Calculated properties

OFR2 predicts that WScF6 (Fm-3m) has an electronic density of states near the Fermi level (within about 0.2 eV) of 1.414 states/eV per atom. vdW-DF2 predicts that InZn3LaSr (P3m1) has a formation energy per atom of -0.43 eV/atom. r2SCAN predicts that TaMo2CN2 (Cm) has a formation energy per atom of -0.66 eV/atom. PBEsol predicts that CSi7 (R3) (remark: doubtful: the cells may differ in a second way, such as a distortion that only some of them made, so their differences needn't come from the stated change) has a C33 of 33.16 GPa and a C44 of 58.64 GPa.